Q: What does r2SCAN give for an extra Ni atom in amorphous Si2N2O (charge 0, mean over cells' lowest sites) (remark: a learned potential made the glass)?
A: The net Bader charge of Ni is 0.01 e and the net spin magnetization is 0.0 μ_B.